Sb6Se2Te7 (C2/m), neutral Sb interstitial, 30-atom cell, from the pure elements; LDA; defect formation enthalpy ΔHf: 1.78 eV
Sn3Si5 (Amm2), neutral Sn vacancy (VSn) (next to 3 Si and 1 Sn), supercell size: 32 atoms, chemical potential limit: Si-rich; PBE (remark: doubtful: it includes the strain energy of another functional's geometry); defect formation enthalpy ΔHf: 1.65 eV
Pb5S4Se (C2/m), neutral interstitial Li (Li_i), 30-atom supercell, elemental reference states; PBEsol; defect formation enthalpy ΔHf: -0.27 eV
1T-SnS2, neutral Sn interstitial (Sn_i), supercell size: 27 atoms, chemical potential limit: S-rich; LDA (remark: doubtful: it includes the strain energy of another functional's geometry); defect formation enthalpy ΔHf: 2.28 eV
Zr2S2SeTe, neutral Te on the Se site (TeSe) in a sheet, 36-atom supercell, elemental reference states; BLYP (remark: doubtful: it includes the strain energy of another functional's geometry); defect formation enthalpy ΔHf: 0.90 eV
Ge7Si5 (Cm), neutral Ge interstitial, 36-atom cell, Ge-rich; AM05 (remark: doubtful: it includes the strain energy of another functional's geometry); defect formation enthalpy ΔHf: 3.23 eV
tetragonal GeO2, neutral O vacancy (VO), supercell size: 24 atoms, chemical potential limit: O-rich; r2SCAN; defect formation enthalpy ΔHf: 5.18 eV
BaInBO3F2 (P-62c), neutral In vacancy (VIn), 48-atom supercell, elemental reference states; MACE-MPA-0 (machine-learned potential); defect formation enthalpy ΔHf: 4.48 eV
Pt3Pd2Ni3Si4 (Pm), neutral Pd vacancy (VPd) (12-fold site), 24-atom supercell, elemental reference states; MACE-MPA-0 (machine-learned potential); defect formation enthalpy ΔHf: 1.30 eV
Ge6S3Se2Te (P3m1), neutral Te-on-S antisite (site 2 of 3), 36-atom cell, from the pure elements; PBEsol; defect formation enthalpy ΔHf: 0.65 eV
In3GaAs4 (P-43m), neutral In vacancy (VIn), 32-atom supercell, elemental reference states; PBE; defect formation enthalpy ΔHf: 3.23 eV
C54 TiSi2 (Fddd), neutral Ti vacancy (VTi), supercell size: 36 atoms, chemical potential limit: Ti-rich; PBE (remark: doubtful: it includes the strain energy of another functional's geometry); defect formation enthalpy ΔHf: 3.82 eV
ZnTe (I-4m2), neutral Te vacancy (VTe), in-plane strain: +1.5% biaxial, plane: (001), cell size: 32 atoms, μ_Zn at the Zn-rich limit; MACE-MPA-0 (machine-learned potential); defect formation enthalpy ΔHf: 2.07 eV
eta-Hf3N2, neutral N vacancy (VN), supercell size: 35 atoms, chemical potential limit: N-rich; PET-OMat-S (machine-learned potential); defect formation enthalpy ΔHf: 3.77 eV
GaInAsSb (P3m1), neutral As vacancy (VAs), 36-atom supercell, elemental reference states; LDA (remark: doubtful); defect formation enthalpy ΔHf: 2.23 eV
Al2SeS (P-6m2), neutral Al vacancy (VAl) (next to 1 Al and 3 S), 32-atom supercell, elemental reference states; PET-OMat-S+D3(BJ) (machine-learned potential); defect formation enthalpy ΔHf: 2.67 eV